{"formula": "amorphous SiO2 surface with an OH density of 4.1 nm⁻²", "case": "etch step (*O)SiF3 + HF(g) → *OH + SiF4(g) (HF breaking the last Si-O back bond, with a neighbouring group of the surface as the proton's relay; once the site has reacted with 1 HF), initial bond lengths at one Si site: Si–F 1.56, 1.57, 1.57 Å, Si–O 1.59 Å, cell area 1.45 nm²", "xc": "rev-vdW-DF2//r²SCAN+rVV10", "remark": "r2SCAN+rVV10 missed its lab check on barriers; a higher saddle may lie on the way; a lower path may exist; one patch of a glass that a learned potential made; one site of one small amorphous model; the saddle covers only a later part of the step; the surface is metastable, as it has a lower form", "intrinsic barrier from the adsorbed state [eV]": 2.37, "energy of the TS referenced to the separated reactants [eV]": 1.67}
{"formula": "Si(111) with a full layer of H, one on each top Si atom", "case": "etch step (*Si)2Si(OH)2 + H2O(g) + H2O(g) → (*Si)Si(OH)3 + *SiH + H2O(g) (H2O breaking the Si-Si back bond, with a second H2O as the proton's relay; once the site has reacted with 1 H2O), surface unit cell of 1.15 nm²", "xc": "HSE06-D3(BJ)//r²SCAN+rVV10 with a CCSD(T) cluster correction", "remark": "r2SCAN+rVV10 missed its lab check on barriers; a higher saddle may lie on the way; other bonds change too", "activation barrier from an intermediate [eV]": 1.95, "energy of the TS referenced to the separated reactants [eV]": 0.72, "E_a,rev (from an intermediate) [eV]": 1.77}
{"formula": "β-Si3N4(10-10) with 4.5 NH2 and 4.5 NH per nm²", "case": "etch step (*N)3Si(NH2) + H2O(g) → (*N)3Si(OH) + NH3(g) (H2O replacing NH2), 1.32 nm² cell", "xc": "HSE06-D3(BJ)//r²SCAN+rVV10", "remark": "r2SCAN+rVV10 missed its lab check on barriers", "ΔE‡ relative to the adsorbed reactants [eV]": 1.32, "ΔE‡ measured from the separated reactants [eV]": 0.74, "activation energy of the reverse reaction starting from the adsorbed products [eV]": 1.75}
{"formula": "H-terminated Si0.5Ge0.5(100)-(2×1) with one H per dimer atom", "case": "reaction Si-H* + SiH2Cl2 → Si-SiH2Cl* + HCl (ligand exchange on a hydrogen-ended surface), surface cell area 1.22 nm²", "xc": "r²SCAN+rVV10", "remark": "not checked against measurements; one random arrangement of the alloy", "forward reaction barrier from the adsorbed state [eV]": 1.85, "apparent barrier referenced to separated reactants [eV]": 1.56, "reverse reaction barrier relative to the adsorbed product state [eV]": 1.11, "maximum uphill energy along the full pathway through desorption, from any state to any later one [eV]": 1.85}
{"formula": "a-SiCN:H with 39 at.% H (modeled as Si36N22C28H54)", "case": "reaction Si-N + HCl → Si-Cl + H-N of one molecule with one Si-N bond, average of 3 typical bonds", "xc": "r²SCAN on r²SCAN+rVV10 geometries", "remark": "barely checked against measurements; the glass is a bond-switching model; probably about 0.2 eV too low, to judge by coupled cluster on molecules; many such bonds gave no path; at some sites a higher saddle may lie on the way; at some sites the molecule is no longer intact at the start", "activation barrier ΔE‡ referenced to the molecule's most stable precursor state at the bond [eV]": 1.07}
{"formula": "clean TiN(100)", "case": "reaction [C4H7O]* + Mo(cht)(CO)3 → [C4H7O]Mo(cht)(CO)2* + CO (Mo(cht)(CO)3 = tricarbonyl(cycloheptatriene)molybdenum) at a full inhibitor layer of butanal (bound by butanal → C4H7O* + ½ H2; 5.6 per nm²), less one molecule per cell,, 1.78 nm² surface unit cell", "xc": "rev-vdW-DF2//r²SCAN+rVV10", "remark": "not checked against measurements; a spectator ligand has slipped on or left its metal; from a constrained structure, not a true saddle; its electronic state is in doubt", "transition-state energy relative to the adsorbed state [eV]": 2.14}
{"formula": "Ge(100)-(2×1), OH + H on every dimer, non-alternating (all OH on the same side of the dimer row)", "case": "reaction O-H* + SiMe3(NMe2) → O-SiMe3* + HNMe2 (first ligand exchange), surface cell area 1.28 nm²", "xc": "ωB97M-V//r²SCAN+rVV10", "remark": "r2SCAN+rVV10 missed its lab check on barriers", "forward reaction barrier from the adsorbed state [eV]": 0.70, "apparent barrier referenced to separated reactants [eV]": -0.09, "reverse reaction barrier relative to the adsorbed product state [eV]": 1.20, "maximum uphill energy along the full pathway through desorption, from any state to any later one [eV]": 0.70}